tetragonal LaAu₂InGe (P4/nmm) by r²SCAN => calculated Eg 0.00 eV
Cs2TaI5Cl (I4mm) by r2SCAN+rVV10 => largest local spin moment inside an integration sphere 0.51 Bohr magnetons
FeNi4Rh4 (I4/mmm) by r²SCAN => shortest Ni–Ni bond length 2.51 Å, shortest Fe–Rh bond length 2.59 Å, shortest Rh–Rh bond length 2.59 Å
EuPtSbO6 (P-31c) by r²SCAN => shortest Sb–O bond length 2.00 Å, shortest Pt–O bond length 2.01 Å, shortest Eu–O bond length 2.36 Å